Computed values

We ran RPBE at r2SCAN's lattice on a Cd atom occupying a Ga lattice site complexed with a H interstitial (Cd<sub>Ga</sub>–H<sub>i</sub>) in wurtzite gallium(III) nitride (P6<sub>3</sub>mc) (charge 0, Cs symmetry, local vibrational mode: the 2nd highest of 4, a bend or wag of H across its bond to N) and found that its wave number within the harmonic approximation is 997 1/cm.
When an α-In<sub>2</sub>Se<sub>3</sub>-type Ga<sub>2</sub>S<sub>3</sub> monolayer (at +4% biaxial strain, uniform polarization reversal at fixed lattice, starting with the fourfold metal below and sixfold above, s is the path length over all atoms) is calculated with r2SCAN+rVV10 (remark: not checked against measurements), the electrostatic potential difference at s = 0.31 Å (top vacuum minus bottom vacuum) is -1.41 V, the electrostatic potential difference at s = 0.62 Å (top vacuum minus bottom vacuum) is -1.25 V, the electrostatic potential difference at s = 0.95 Å (top vacuum minus bottom vacuum) is -0.99 V, the electrostatic potential difference at s = 1.28 Å (top vacuum minus bottom vacuum) is -0.71 V, the electrostatic potential difference at s = 1.59 Å (top vacuum minus bottom vacuum) is -0.47 V and the electrostatic potential difference at s = 1.96 Å (top vacuum minus bottom vacuum) is -0.21 V.
When the reaction [C4H12NSi]* + Mo(NMe2)4 → NMe2* + [C4H12NSi]Mo(NMe2)3* (Mo(NMe2)4 = tetrakis(dimethylamido)molybdenum) at a full inhibitor layer of bis(dimethylamino)dimethylsilane (bound by SiMe2(NMe2)2 → SiC4H12N* + C2H6N*; 1.1 per nm²) on clean TiN(100) surface (1.78 nm² supercell, gas pressure 10 Pa) is calculated with transition-state theory on r2SCAN+rVV10 (remark: not checked against measurements; a higher saddle may lie on the way; from a constrained structure, not a true saddle; its electronic state is in doubt; with estimated vibrations), the log10(A / s⁻¹) for the reaction from the adsorbed state at 250 °C is 8.0 and the log10 of the forward rate constant from the adsorbed state (s⁻¹) at 250 °C is -31.1.
When oxygen vacancy in amorphous indium–gallium oxide (In:Ga atomic ratio 1:2) (O site coordinated to 3 Ga, mean of 5 sites) is calculated with hybrid DFT (HSE06) (remark: a learned potential made the glass; not checked against measurements), the lowest vacancy hopping barrier for a single hop in the +2 charge state is 0.73 eV.
When a N interstitial (N<sub>i</sub>) in monoclinic hafnia (charge +3, atom: Hf with 7 O at 1.99 to 2.30 Å and 1 N at 2.67 Å, 2.7 Å from the defect) is calculated with DFT (r2SCAN), the net Bader charge on Hf in the ground state is 2.59 e and the defect-induced change in the Bader charge on hafnium is -0.06 e.
We ran harmonic transition-state theory on rev-vdW-DF2 on the reaction CH2C* → CHC* + H* on Si-terminated ZrSi2(021) (axes c < a < b) (remark: this method missed its lab check on barriers) and found that its log10 k<sub>fwd</sub> (s⁻¹) at 200 °C is 4.0, its log10 k<sub>fwd</sub> (s⁻¹) at 300 °C is 5.5, its log10 k<sub>fwd</sub> (s⁻¹) at 400 °C is 6.6 and its log₁₀(k_−1/s⁻¹), reverse step, per site with θ = 1 for each reacting adsorbate, T = 300 °C is 4.6.
When a freestanding 6-cation-layer (001) slab cleaved from bulk C2/m β-Ga<sub>2</sub>O<sub>3</sub> (indices defined for lattice constants 12.2, 3.0, 5.8 Å, nothing adsorbed) is calculated with r2SCAN+rVV10 (remark: not checked against measurements; the k-mesh can miss a band edge), the E<sub>vac</sub> − E<sub>VBM</sub> averaged over both surfaces is 8.35 eV, the mean of the top- and bottom-surface EAs is 6.46 eV and the theoretical band gap (counting any surface states) is 1.9 eV.
We ran HSE06 on r2SCAN+rVV10 geometries on Hf<sub>0.5</sub>Zr<sub>0.5</sub>O<sub>2</sub> in the antipolar Pbca structure with a cation-site Sn doping level of 12.5% (zero stress, one Hf<sub>14</sub>Zr<sub>14</sub>Sn<sub>4</sub>O<sub>64</sub> special quasirandom structure (SQS)) (remark: not checked against measurements) and found that its theoretical band gap (counting any defect levels) is 5.4 eV.